First-principles data

1. CrTc2O2F7 (C2/c), (011) slab: r²SCAN surface energy 1.0 J/m²
2. Mn3Pd (P-4m2), (001) surface: r²SCAN surface energy 1.8 J/m²
3. Ca2CdO3 (I4/mmm), (110) slab: r2SCAN+rVV10 surface energy 0.9 J/m²
4. La2Be2GeSi (P63mc), (0001) slab: PBEsol surface energy 1.5 J/m²
5. CoGa2 (P4/mmm), (101) slab: r²SCAN surface energy 1.5 J/m²
6. MnFeAs (Cmc21), (001) slab: r²SCAN surface energy 0.9 J/m²
7. MgTi2Te4 (Fd-3m), (310) slab: r2SCAN+rVV10 surface energy 0.6 J/m²
8. HgAsO3 (P-31m), (10-12) slab: r2SCAN+rVV10 surface energy 0.6 J/m²
9. gahnite (zinc aluminate), (100) slab: r²SCAN surface energy 1.7 J/m²
10. NaHgBi (Pnma), (210) surface: r2SCAN+rVV10 surface energy 0.4 J/m²
11. NbTcO4 (I41md), (110) slab: r²SCAN surface energy 1.4 J/m²
12. YFe3Si2 (P6/mmm), (11-22) slab: r²SCAN surface energy 2.2 J/m²
13. Cs3SI (P4/nmm), (101) slab: r²SCAN surface energy 0.1 J/m²
14. NbCr2GaC2 (P63/mmc), (10-11) slab: r²SCAN surface energy 2.1 J/m²
15. Sc4C3 (I-43d), (310) slab: r²SCAN (remark: may be polar) surface energy 1.9 J/m²
16. Y2Rh3AuHg2 (Pm), (001) slab: r2SCAN+rVV10 surface energy 1.4 J/m²
17. La2CuIn (Fm-3m), (111) slab: PBEsol surface energy 0.8 J/m²
18. Al2SiO5 (C2/c), (11-2) slab: r²SCAN surface energy 1.6 J/m²
19. CsRb2Ag3Bi2 (R-3m), (0001) slab: r²SCAN (remark: may be polar) surface energy 0.3 J/m²
20. Na2MgIn7 (P-4m2), (100) surface: r²SCAN surface energy 0.5 J/m²
21. Zn2Co3IrS8 (R-3m), (10-10) slab, no spin: r²SCAN (remark: perhaps lowered by a distortion) surface energy 1.2 J/m²
22. MnFe2Al2 (I4mm), (105) slab: r²SCAN surface energy 1.8 J/m²
23. ZnGaAlAs2S (P3m1), (11-22) slab: r²SCAN surface energy 0.9 J/m²
24. LiPN2 (I-42d), (110) slab: r²SCAN surface energy 2.1 J/m²
25. NaCaMgAlSi4O12 (C2), (13-1) slab: r²SCAN surface energy 1.4 J/m²
26. Ca2ZrS4 (Pbam), (111) slab: r2SCAN+rVV10 surface energy 0.7 J/m²
27. Mn5Fe3C4 (Amm2), (010) slab: r²SCAN surface energy 2.3 J/m²
28. orthorhombic perovskite YGaO3, (100) slab: r²SCAN surface energy 1.4 J/m²
29. PbSn3Te4 (Pm-3m), (310) slab: r2SCAN+rVV10 surface energy 0.4 J/m²
30. ZnNiCr4Te8 (F-43m), (310) slab: r²SCAN surface energy 0.6 J/m²
31. Li2Fe2Ru2O9 (Pbcn), (102) slab: r²SCAN (remark: perhaps lowered by a distortion) surface energy 1.3 J/m²
32. NaBaTiTaO6 (F-43m), (210) surface: r²SCAN surface energy 1.2 J/m²